Simulation summary

amorphous HfO2 with 6.7 OH/nm² after Mo(cht)(CO)3 → Mo(cht)(CO)2* + CO, reaction Mo(cht)(CO)2* + H2 → Mo(cht)(CO)2(H2) (which leaves the surface), 1.19 nm² cell, gas at 10 Pa | transition-state theory on HSE06-D3(BJ)//r2SCAN+rVV10 (remark: not checked against measurements; a higher saddle may lie on the way; one patch of a glass that a learned potential made; the precursor's own reaction is doubtful; the reference surface relaxed to a lower form; the surface rearranged as it relaxed) | Arrhenius activation energy Ea with the adsorbed state as initial state, T = 250 °C 0.75 eV | log10 of the rate constant from the adsorbed state in s⁻¹ at 250 °C 4.4 | log10(k_rev/s⁻¹) at 250 °C 7.1 | log10 of the reaction probability at 250 °C -9.2